We ran PBEsol on AlScGaInO6 (Cm) (-1.5% uniaxial deformation along [010]) and found that its strain energy Es is 2.315 meV/atom and its σ_uniaxial (tensile > 0) is -4.041 GPa.